Calculated properties

1. Ti5Sn3 intermetallic [P63/mcm], substitutional Si on the Ti site (Si_{Ti}) (8-fold site), substitution level 1/20: SCAN+rVV10 electronic DOS in a window of about ±0.4 eV centered on the Fermi energy 0.835 states/eV per atom